Simulation summary

Mn2Ta3 [R-3m]; PET-OMat-S (machine-learned potential); formation energy -0.1 eV per atom
V3Se2 [I4/mmm]; optB88-vdW (remark: doubtful: it includes the strain energy of another functional's geometry); formation energy -0.5 eV per atom